{"compound": "Mg3BiN", "space_group": "P63/mmc", "method": "r2SCAN meta-GGA", "mass density [g/cm³]": 5.72, "E_hull (compound itself excluded from the hull) [meV per atom]": -12, "cohesive energy [eV/atom]": 3.08}
{"compound": "rhombohedral Li2Ca2Cu3Zn12", "space_group": "R-3m", "method": "r2SCAN meta-GGA", "mass density [g/cm³]": 6.08, "E_hull (compound itself excluded from the hull) [meV per atom]": -9, "cohesive energy [eV/atom]": 2.18, "DOS(EF) [per eV per atom]": 0.33}